DFT results

According to r2SCAN, the (111) surface of Ni4MgCa (F-43m, cubic) has a γ_surf of 1.51 J/m2.